Q: What does PBE+D3(BJ) give for SnMoS2Se2 [P3m1, trigonal]?
A: The DOS near EF (about ±0.4 eV) is 0.247 states/eV per atom.

Q: What does PBEsol give for Co2NiCu2 [P3m1] (remark: doubtful)?
A: The DOS near EF (about ±0.4 eV) is 0.851 states/eV per atom and the degree of spin polarisation around EF is -54.41 %.

Q: What does LDA give for HfC [P63/mmc]?
A: The DOS near EF (about ±0.4 eV) is 0.101 states/eV per atom.

Task: estimate the PBEsol result for Pt3Ni5Ge2Si2 [P3m1, trigonal].
Answer: DOS near EF (about ±0.4 eV) 0.428 states/eV per atom